With HSE06, we obtain for a Mn(Ga)-Be(i) pair in Ga1 N1 (charge +2, spin 2, about Cs symmetry, nucleus: Ga with 4 N at 1.92 to 1.95 Å, 3.24 Å from the atom with the most spin, mean of 2 alike) (remark: the isotropic part lacks core polarization) an isotropic ⁶⁹Ga hyperfine coupling a of 15.5 MHz and an axial ⁶⁹Ga hyperfine coupling b (A∥ = a + 2b) of 1.10 MHz.
With HSE06, we obtain for Ir(Ga) in beta-Ga2O3 (C2/m) (charge +1, spin 1/2, on the Ga site with 6 O at a mean 2.00 Å, about Cs symmetry, nucleus: Ga with 6 O at 1.92 to 2.10 Å, 3.1 Å from the atom with the most spin, mean of 2 alike) (remark: the isotropic part lacks core polarization) an isotropic ⁶⁹Ga hyperfine coupling a of -9.23 MHz and an axial ⁶⁹Ga hyperfine coupling b (A∥ = a + 2b) of 0.42 MHz.